| compound | system | method | remark | result |
|---|---|---|---|---|
| the reaction MoO2Br2* → MoO2Br* + Br* on Mo(110) precovered with 10.7 NH per nm² | 1.12 nm² cell | RPBE//rev-vdW-DF2 | the layer rearranges into a higher form than its reference, and a lower one may exist | activation barrier relative to the adsorbed reactant 0.75 eV; E_TS − E(gas-phase reactant) -0.28 eV; TS energy shift, covered minus clean surface, gas-referenced 2.78 eV |
| Co(CO)₃(NO)* → Co(CO)₂(NO)* + CO* on CoSi₂(111) with Si termination and a CH₃ precoverage of 5.4 per nm² | 1.12 nm² cell | optB88-vdW//rev-vdW-DF2 | the same calculation in rev-vdW-DF2 missed its lab check on clean surfaces' barriers; the surface itself rearranges | activation barrier relative to the adsorbed reactant 0.61 eV |
| reaction Ir(EtCp)(chd)* → Ir(EtCp)* + chd* on Ir(211) precovered with 1.6 (EtCp) per nm² | 1.82 nm² cell, chd: 1,3-cyclohexadiene | rev-vdW-DF2 | this method missed its lab check on clean surfaces' barriers; an adsorbate's ring lies on the surface, and has nearly left its metal | activation barrier relative to the adsorbed reactant 0.82 eV |
| reaction Hf(NH2)(Cp)* → Hf(Cp)* + NH2* on Hf/N-terminated HfN(100) | - | optB88-vdW//rev-vdW-DF2 | the same calculation in rev-vdW-DF2 missed its lab check | activation barrier relative to the adsorbed reactant 1.44 eV |
| reaction SiH₃Cl* → SiH₃* + Cl* on Si-terminated PtSi(011) (axes b < a < c) precovered with 17.7 Pt per nm² | 1.58 nm² cell | optB88-vdW//rev-vdW-DF2 | the same calculation in rev-vdW-DF2 missed its lab check on clean surfaces' barriers; an adsorbed state may be short-lived; it may split as it lands; the path may rise further; only an estimate, as no saddle converged; further bonds break past the saddle; the top lies below the separated reactants or products | activation barrier relative to the adsorbed reactant -0.01 eV |
| the reaction Si3H8* → SiH3SiH2* + SiH3* on Si-terminated tetragonal MoSi2(112) precovered with 5.6 I per nm² | 1.24 nm² cell | r²SCAN+rVV10//rev-vdW-DF2 | the same calculation in rev-vdW-DF2 missed its lab check on clean surfaces' barriers; the surface itself rearranges; the barrier may be far too high, as the path may not begin at the reactant's lowest pose; the layer rearranges into a higher form than its reference, and a lower one may exist; the search may have missed a lower arrangement of the layer; only an estimate, as no saddle converged | activation barrier relative to the adsorbed reactant 2.71 eV |
| reaction Ru(MeCp)2* → Ru(cyclo[C(CH2)CHCHCHCH])(MeCp)* + H* on Ru(0001) precovered with 1.3 (MeCp) per nm² | 1.59 nm² cell | r²SCAN+rVV10//rev-vdW-DF2 | the same calculation in rev-vdW-DF2 missed its lab check on clean surfaces' barriers | activation barrier relative to the adsorbed reactant 0.62 eV; TS energy shift, covered minus clean surface, gas-referenced 0.55 eV |
| Ti–ring bond cleavage in Ti(cyclo[CCHCHCHCH])Cl₃* yielding TiCl₃* and cyclo[CCHCHCHCH]* on an Si/Ti-terminated Ti₅Si₃(0001) slab | - | r²SCAN+rVV10//rev-vdW-DF2 | the same calculation in rev-vdW-DF2 missed its lab check; a bond is so stretched that an adsorbate may be little more than its pieces; run without spin, with rev-vdW-DF2's change with spin added; the program warned about an electronic state | activation barrier relative to the adsorbed reactant 0.39 eV |
| the reaction CH3CCH* → CH3CC* + H* on Al/Cu-terminated η2-CuAl(001) (axes b < c < a) | - | optB88-vdW//rev-vdW-DF2 | the same calculation in rev-vdW-DF2 missed its lab check | activation barrier relative to the adsorbed reactant 1.65 eV; E_TS − E(gas-phase reactant) -0.42 eV |
| surface reaction SiHCl_ads → SiCl_ads + H_ads on single-crystal Rh(100) | - | optB88-vdW//rev-vdW-DF2 | the same calculation in rev-vdW-DF2 missed its lab check; the saddle is mainly another motion than the bond's breaking | activation barrier relative to the adsorbed reactant 0.25 eV |
| the reaction AlI* → Al* + I* on Al-terminated Al3Ta(110) precovered with 17.2 Al per nm² | 1.4 nm² cell | RPBE//rev-vdW-DF2 | the surface itself rearranges | activation barrier relative to the adsorbed reactant 0.61 eV; transition-state energy relative to the separately adsorbed products 0.31 eV; E_TS − E(gas-phase reactant) -0.85 eV |
| the reaction SiH2SiH2SiH2* → SiH2SiH2* + SiH2* on Si-terminated Mo5Si3(110) | - | RPBE//rev-vdW-DF2 | the saddle has no imaginary mode on a rigid slab | activation barrier relative to the adsorbed reactant 0.92 eV |
| the reaction Ni(CH3N(CH2)CH2CH(CH3)O)* → Ni* + CH3N(CH2)CH2CH(CH3)O* on Ni(111) | - | RPBE//rev-vdW-DF2 | DFT didn't follow the whole path | activation barrier relative to the adsorbed reactant 1.07 eV |
| the reaction Al(CH3CH(CH2)CH3)2(EtCp)* → Al(CH3CH(CH2)CH3)(EtCp)* + CH3CH(CH2)CH3* on Al/Ru-terminated RuAl(110) | - | optB88-vdW//rev-vdW-DF2 | the same calculation in rev-vdW-DF2 missed its lab check; an adsorbate's ring lies on the surface, and has nearly left its metal | activation barrier relative to the adsorbed reactant 0.30 eV |
| decomposition of adsorbed WOCl₄ to adsorbed WOCl₃ and adsorbed Cl on silicon-terminated tetragonal WSi₂(112) with 6.4 preadsorbed chlorine atoms per square nanometer | 1.24 nm² cell | r²SCAN+rVV10//rev-vdW-DF2 | the same calculation in rev-vdW-DF2 missed its lab check on clean surfaces' barriers; the surface itself rearranges; the layer has a lower arrangement that the search missed; may include a further rebuilding of the surface; only an estimate, as no saddle converged | activation barrier relative to the adsorbed reactant 0.67 eV |
| reaction Ni(CH3N(CH3)CH2C(CH3)O)(dmap)* → Ni(dmap)* + CH3N(CH3)CH2C(CH3)O* on Al-terminated NiAl(100) | dmap: 1-dimethylamino-2-propoxide | rev-vdW-DF2 | this method missed its lab check; close to its periodic image, so may depend on the cell's size; an earlier saddle may be higher | activation barrier relative to the adsorbed reactant 0.61 eV |
| reaction Cu(hfac)(cod)* → Cu(hfac)* + cod* on Al-terminated θ-CuAl2(001) precovered with 13.7 H per nm² | 1.83 nm² cell, cod: 1,5-cyclooctadiene, hfac: hexafluoroacetylacetonate | optB88-vdW//rev-vdW-DF2 | the same calculation in rev-vdW-DF2 missed its lab check on clean surfaces' barriers; the surface itself rearranges; the layer rearranges into a higher form than its reference, and a lower one may exist; an adsorbed state may be short-lived; it may split as it lands; the barrier may be too high, as the path starts above the reactants' lowest state; may include a further rebuilding of the surface; the path may rise further; only an estimate, as no saddle converged; further bonds break past the saddle | activation barrier relative to the adsorbed reactant 1.14 eV |
| *SiHN(C(CH₃)(NCH₃))(CH₃) → *Me-amd + *SiH over Co(0001) | Me-amd: N,N'-dimethylacetamidinate | optB88-vdW//rev-vdW-DF2 | the same calculation in rev-vdW-DF2 missed its lab check | activation barrier relative to the adsorbed reactant 0.22 eV |
| reaction Al(Me-amd)Cl₂* → AlCl₂* + Me-amd* on Al-terminated Ni₂Al₃(101̄1) | Me-amd: N,N'-dimethylacetamidinate | r²SCAN+rVV10//rev-vdW-DF2 | the same calculation in rev-vdW-DF2 missed its lab check; the barrier may be far too high, as the path may not begin at the reactant's lowest pose | activation barrier relative to the adsorbed reactant 0.67 eV; E_TS − E(gas-phase reactant) -2.21 eV |
| the reaction SiH3CH3* → CH3* + SiH3* on Ni/Si-terminated NiSi(111) precovered with 5.2 CH3 per nm² | 1.16 nm² cell | r²SCAN+rVV10//rev-vdW-DF2 | the same calculation in rev-vdW-DF2 missed its lab check on clean surfaces' barriers; the barrier may be too high, as the path starts above the reactants' lowest state; the layer rearranges into a higher form than its reference, and a lower one may exist | activation barrier relative to the adsorbed reactant 1.54 eV; transition-state energy relative to the separately adsorbed products 1.40 eV; E_TS − E(gas-phase reactant) 1.27 eV |
| dissociation of adsorbed AlH₂F into AlH₂* and F* on Al-terminated ZrAl₃(110) (D0₂₃ structure) | - | optB88-vdW//rev-vdW-DF2 | the same calculation in rev-vdW-DF2 missed its lab check | activation barrier relative to the adsorbed reactant 0.52 eV; E_TS − E(gas-phase reactant) -1.48 eV |
| TiSi₂(131) surface step SiBrCl₃(ad) → SiBrCl₂(ad) + Cl(ad) (Strukturbericht C54, Si/Ti-terminated, cell edges a < b < c) | - | rev-vdW-DF2 | this method missed its lab check | activation barrier relative to the adsorbed reactant 0.03 eV; E_TS − E(gas-phase reactant) -0.90 eV |
| Ta(NH₂)I₅* dissociation to Ta(NH)I₅* + H* over ε-TaN(101̄1) with N termination | - | optB88-vdW//rev-vdW-DF2 | the same calculation in rev-vdW-DF2 missed its lab check; only an estimate, as no saddle converged | activation barrier relative to the adsorbed reactant 0.37 eV |
| the reaction NH2NH* → NH2* + NH* on Pt(111) | - | RPBE//rev-vdW-DF2 | - | activation barrier relative to the adsorbed reactant 0.89 eV |